First-principles data

crystal; functional; valence offset (film less substrate) [eV]; conduction offset (film less substrate) [eV]
film of rhombohedral B6P (0001) on hexagonal MoTe2 (0001); r²SCAN+rVV10 with HSE06 band edges; -1.79; 0.20
film of orthorhombic SrZnO2 (001) on cubic K2PdCl6 (111); r²SCAN+rVV10 with HSE06 band edges; 0.80; 2.52